Computed values

At the DFT (r2SCAN) level, an In atom (bonded to 5 O; 3.07 Å from the defect) at interstitial H (charge -1; as a hydroxyl; nearest metals Ga at 2.4 Å, Zn at 2.5 Å, Ga at 2.6 Å, Zn at 2.6 Å and Zn at 3.0 Å) in amorphous InGaZnO4 of low density (5.24 g/cm³) (remark: such values missed their lab check, which had only other elements; a learned potential made the glass; metals trap two of the electrons, and in HSE06 such forms are almost never as stable as charge +1; includes a lasting rearrangement of the glass) shows a ¹¹⁵In nuclear quadrupole coupling constant (C_Q) of -217 MHz and an electric-field-gradient (EFG) asymmetry η of 0.72.

At the r²SCAN+rVV10 level, the band of the O-H stretch of weakly hydrogen-bonded OH bonded to Si (the higher in wavenumber of 2 such; one mode per cell) at the reacting site before the step O-HfCl3* + NH3 → O-HfCl2(NH2)* + HCl (earlier: HfCl4 binds at O-H and loses Cl as HCl) on SiO2(101) (α-cristobalite, 4.9 single silanols/nm²) (cell covering 1.6 square nanometres) (remark: such values missed their lab check in r2SCAN+rVV10) shows a harmonic frequency of 3783 1/cm and a harmonic freq. (deuterated, H → D) of 2756 1/cm.